DFT results

intermetallic TaAl3 (I4/mmm), D022 structure, under a constant hydrostatic tension of 2 GPa, in shear on (001) along [010], other stresses relaxed, stress and strain counted from the hydrostatic state by r²SCAN -> minimum phonon frequency over q-points commensurate with a small supercell at a shear strain of 14% (excluding acoustic modes at Γ, imaginary given as negative) 2.56 THz
ordered Hf0.5Zr0.5O2 (Pc), gallium–fluorine defect pair (Ga(Hf)–F(O)), polar orthorhombic phase, Hf and Zr in alternate (001) planes, charge +1, spin 1/2, on the O site with 2 Hf and 1 Zr at a mean 2.11 Å, about C1 symmetry, nucleus: F with 1 Hf at 2.08 Å and 1 Zr at 2.21 Å, part of the defect, 2.66 Å from the atom with the most spin by DD-PBE0 on HSE06 geometries (remark: a lower, rearranged state exists) -> a_iso(¹⁹F) -0.73 MHz, ¹⁹F axial hyperfine parameter (A∥ − a_iso)/2 11.3 MHz, ∫(ρ↑ − ρ↓) dV over the atom's Voronoi cell 0.004 electrons
I(ads) on Ir(111) carrying 1.9 preadsorbed hfac ligands per square nanometre, 1.61 nm² cell, hfac: hexafluoroacetylacetonate by rev-vdW-DF2 -> shortest I-Ir distance (adsorbate I, surface Ir) 2.70 angstrom
clean Co(0001), band of the Co-S stretch of S bonded to C and three Co (mixed with the skeletal bend at S bonded to C and three Co; skeletal bend at Co bonded to 9 Co and S; the higher in wavenumber of 2 such; one mode per cell) at the reacting site after the step EtSH → SEt* + H* (EtSH dissociates at a bond to H), 0.8 nm² cell by GGA-PBEsol (remark: such values missed their lab check in r2SCAN+rVV10; the product may have lower forms) -> band position (harmonic approximation) 386 cm-1
wurtzite GaN with Zn on 16.7% of the cation sites and Si on 16.7% of the cation sites, (0001) film at -2% biaxial strain, one quasi-random Ga32Zn8Si8N48 cell, uniform polarization reversal through the layered hexagonal structure by r2SCAN+rVV10 (remark: not checked against measurements) -> ferroelectric switching energy barrier 643.2 meV per formula unit, energy of the switched state relative to the initial state, with the dopant sites unchanged 2.2 meV per formula unit, switched charge density along c divided by two (Ps) 145.7 μC/cm2
wurtzite GaN (P63mc), Mn on Ga's site next to interstitial Be, charge +1, spin 5/2, about Cs symmetry, nucleus: Ga with 4 N at 1.91 to 2.00 Å and 1 Be at 2.61 Å, 3.49 Å from the atom with the most spin, mean of 2 alike by DD-PBE0 on HSE06 geometries -> ⁶⁹Ga nuclear quadrupole coupling eQV_zz/h 21.3 MHz, ∫(ρ↑ − ρ↓) dV over the atom's Voronoi cell 0.006 electrons
Ni(Me-amd) adsorbed on Al-terminated NiAl(100), Me-amd: N,N'-dimethylacetamidinate by rev-vdW-DF2 (remark: this method missed its lab check) -> formation energy relative to Ni(s), CH4(g), NH3(g) and H2(g) 1.59 eV
amorphous In-Zn oxide (In:Zn = 2:1), O atom (bonded to 3 In and 1 Zn; to 2 In and 2 Zn without the defect; 2.80 Å from the defect) at an O vacancy holding one H (charge -1; as H on metal; the missing O was bonded to 2 In and 2 Zn; nearest metals Zn at 1.8 Å, In at 1.8 Å, Zn at 2.3 Å, In at 2.3 Å and Zn at 3.3 Å) by LAK on r2SCAN geometries (remark: such values missed their lab check; a learned potential made the glass; the structure isn't a minimum in HSE06; it may ionize in a larger cell; metals trap two of the electrons, and in HSE06 such forms are almost never as stable as charge +1) -> nuclear quadrupole coupling constant C_Q of ¹⁷O 3.03 MHz
Lu-doped m-HfO2 (P21/c), 6.25 cat% Lu, with 1.56% compensating O vacancies, clamped to the polar phase's (111) plane at -2% biaxial strain, in its own lowest orientation, one quasi-random Hf30Lu2O63 cell by HSE06 on r2SCAN+rVV10 geometries (remark: not checked against measurements; the monoclinic phase is strongly distorted) -> highest occupied level relative to that of the polar Pca2_1 film, aligned at the anions -0.04 eV, E_CBM − E_CBM(polar Pca21 film), aligned at the anions 0.37 eV
3.3 HBr nm⁻² on initially bare hexagonal La2O3(0001), removal of one surface atom as LaBr3(g), 1.20 nm² cell by RPBE//r2SCAN+rVV10 (remark: not checked against measurements; a rebuilt layer, which a real surface needn't reach; an upper bound) -> E_removal (easiest site found, any ligands from the surface) 5.35 eV
amorphous InGaZnO4 cooled from the melt at 3 K/ps, Zn atom (bonded to 5 O; 3.29 Å from the defect) at an O vacancy with one H 2.4 Å away (charge -1; as H on metal; the missing O was bonded to 2 Ga and 1 Zn; the metals nearest to the vacant site are Zn at 1.4 Å, Ga at 1.4 Å, Ga at 2.0 Å, Zn at 3.4 Å and Zn at 3.7 Å) by HSE06 on r2SCAN geometries (remark: such values missed their lab check; a learned potential made the glass; it may ionize in a larger cell; metals trap two of the electrons, and in HSE06 such forms are almost never as stable as charge +1) -> C_Q(⁶⁷Zn) -34.5 MHz
amorphous GaZnO_x (Ga/Zn = 1/2), O atom (bonded to 1 Ga and 2 Zn; 3.19 Å from the defect) at an O vacancy holding one H (charge +1; as H on metal; the missing O was bonded to 1 Ga and 2 Zn; nearest metals Ga at 1.7 Å, Zn at 2.0 Å, Zn at 2.1 Å, Ga at 3.0 Å and Zn at 3.4 Å) by r²SCAN (remark: not checked against measurements; a learned potential made the glass; without the cell's charged background, about 0.2 eV higher per unit of positive charge; with the core hole its sign may differ) -> initial-state O 1s core-level shift (CLS) from the mean O binding energy in the defect-free film 0.14 eV, O 1s binding energy shift without final-state effects, relative to the same atom in the absence of the defect 0.32 eV
β-Si3N4(0001) with 6.0 F and 6.0 NH per nm², surface Si atom (bonded to 3 N, and to C of the adsorbate; 1.2 Å below the adsorbate-free surface's top heavy atom) beside reacted HfCp2Me2 (split into C11H13FHf (with F from the slab, with no bond to the surface) and CH3 (on Si)), coverage 0.67 per nm² by r2SCAN+rVV10 (remark: other products may be lower) -> shortest Si–N bond length 1.71 angstrom, maximum Si–N bond length 1.75 angstrom, Si(surface)-C(adsorbate) bond distance 1.86 angstrom
cubic InP (F-43m), phosphorus–phosphorus defect pair (P(In)–P(In)), charge 0, C1 symmetry, local vibrational mode: the 15th highest of 15 found about its light atoms, in a phonon gap by r²SCAN (remark: its lab check passed, but had no case like this; further local modes may be missing) -> harmonic wavenumber ν̃ 184 cm-1
reaction SiH3CH3* → CH3* + SiH3* on Si-terminated PtSi(011) (axes b < a < c) precovered with 3.8 CH3 per nm², 1.58 nm² cell by harmonic transition-state theory on optB88-vdW//rev-vdW-DF2 (remark: the same calculation in rev-vdW-DF2 missed its lab check on clean surfaces' barriers) -> log₁₀ of the forward rate constant kf (s⁻¹) at 200 °C -3.2, log₁₀ of the forward rate constant kf (s⁻¹) at 300 °C -0.6, log₁₀ of the forward rate constant kf (s⁻¹) at 400 °C 1.1, 300 °C reverse rate constant per site at unit coverages, log10(k/s⁻¹) -10.2, log10(reaction probability per collision from the gas) at 300 °C, site blocking by the layer ignored -12.0
BN (F-43m), interstitial Ni, in the lowest form on its migration path by GGA-PBEsol (remark: not checked against measurements) -> lowest principal value of the force dipole tensor at defect charge q = 0 (positive when it dilates the crystal) 23.6 eV, intermediate eigenvalue of the elastic dipole tensor in charge state 0 (positive for lattice expansion) 42.2 eV, largest principal value of the elastic dipole tensor in charge state 0 (positive for lattice expansion) 42.2 eV